We ran r2SCAN on HSE06 geometries on the complex formed by Hf-site Nb and Hf-site Mg in monoclinic hafnium dioxide [P21/c, monoclinic] (charge 0, spin 1/2, about C1 symmetry, nucleus: Nb with 7 O at 1.84 to 2.31 Å, part of the defect, 4.24 Å from the atom with the most spin) (remark: this charge is never the stable one) and found that its net spin on the atom (in its Voronoi cell) is -0.001 electrons.